DFT results

SevenNet-0 (machine-learned potential) gives DyTi2Co2 (I4/mmm) (remark: doubtful: it relaxed to a cell whose proportions differ from the given one's by over 8%) a shear modulus (Hill average) of 30.51 GPa, a Young's modulus (Hill average) of 84.87 GPa, an elastic constant C11 of 145.3 GPa, an elastic constant C12 of 110.8 GPa, an elastic constant C13 of 116.9 GPa and an elastic constant C33 of 208.9 GPa.

r2SCAN meta-GGA predicts that cubic AlSe (Fm-3m) has a volume of 20 Å³/atom.

r2SCAN meta-GGA gives Ba4SrTe5 (I4/mmm) a lowest optical phonon at the zone centre (negative if imaginary) of 26.85 cm⁻¹.

MACE-MPA-0 (machine-learned potential) gives orthorhombic Mg₂Zn₃O₅ (Imm2) a formation energy of -2.0 eV/atom.

DFT (PBEsol) gives triclinic CaAl₂SeTe₃ (P1) a formation energy of -0.8 eV/atom.

DFT-LDA gives triclinic Sb₃AsNb₄O₁₆ (P1) a calculated smallest direct gap of 2.238 eV.

rVV10 predicts that trigonal Hf₃S₄Se₂ (P31m) has an elastic constant C33 of 41.67 GPa, an elastic constant C44 of 10.12 GPa and a Poisson's ratio (Hill average) of 0.235.

r2SCAN+D3(BJ) predicts that Sn3Se4Te2 (P-3m1) has a formation energy of -0.3 eV/atom.

SOGGA predicts that tetragonal Ca₂IrH₅ (I4mm) (remark: doubtful) has a mean electronic relative permittivity of 7.378 and a long-wavelength refractive index (mean over directions) of 2.716.

SG4 gives cubic BaZrO3 (Pm-3m) (+4.5% shear strain between [110] and [001]) a static dielectric constant of 76. When unstrained BaZrO3 (Pm-3m) is measured, the static permittivity is 43 (ceramic, at 1 MHz).

r2SCAN+D3(BJ) predicts that monoclinic Sn₂Pt₂S₆TeSe (Cm) has a density of 6.315 g/cm³, a mean distance to the nearest neighbour of 2.454 Å, a lattice constant a of 11.52 Å, a lattice constant b of 7.387 Å, a lattice constant c of 8.515 Å and a β of the conventional cell of 131.8 °.

r2SCAN meta-GGA predicts that monoclinic Ga₃N₂Sb (Cm) (remark: doubtful) has a density of states within about 0.4 eV of the Fermi level of 0.143 states/eV per atom.

r2SCAN meta-GGA predicts that tetragonal AgZnPO₄ (I-4) (-0.8% biaxial strain in the (001) plane) has a strain normal to the (001) plane of 1.313 %.

DFT (PBEsol) gives tetragonal Ti₂Ru₃AgAl₂ (P4/mmm) a volume of 14 Å³/atom.

Stillinger-Weber (force field) gives trigonal Zn₂Cd₄SeTe₅ (P3m1) (-1.5% biaxial strain in the (0001) plane) a volume of 30 Å³/atom.

DFT (PBEsol) gives hexagonal MgCdI₂ (P6₃/mmc) a calculated smallest direct gap of 1.617 eV.

SCAN predicts that tetragonal Sr₃CaMg₂ (P4/mmm) has a density of states within about 0.2 eV of the Fermi level of 0.950 states/eV per atom.

DFT (PBEsol) gives orthorhombic Sc₃ZrN₄ (Cmmm) a density of states within about 0.2 eV of the Fermi level of 0.146 states/eV per atom.

r2SCAN meta-GGA gives tetragonal Zn₂GeSiSb₄ (I-42m) (remark: metallic, and in good metals electrons carry most of the heat; the lattice part leaves out scattering by electrons, so may be too high) a lowest optical phonon at the zone centre (negative if imaginary) of 56.07 cm⁻¹, a mean lattice thermal conductivity at 300 K of 19.43 W/(m K), a lattice thermal conductivity across the c axis at 300 K of 20.55 W/(m K), a lattice thermal conductivity along the c axis at 300 K of 17.20 W/(m K) and a mean lattice thermal conductivity at 300 K with a single isotope of each element of 20.11 W/(m K).

r2SCAN meta-GGA predicts that monoclinic Te₃SeO₈ (C2) has a calculated smallest direct gap of 3.397 eV.

r2SCAN meta-GGA predicts that tetragonal Cs₃KSe₂ (P-4m2) has a formation energy of -1.3 eV/atom.

DFT (PBEsol) predicts that tetragonal Hf₂Ge (I4/mcm) (+1% uniaxial strain along [110]) has a volume of 19 Å³/atom.

PBEsol+D3(BJ) predicts that tetragonal Cu₄Bi (I4/m) (remark: doubtful: it includes the strain energy of another functional's geometry) has a formation energy of 0.2 eV/atom.

HSE06 hybrid DFT gives trigonal TiTaGaC (P-3m1) a formation energy of -0.8 eV/atom.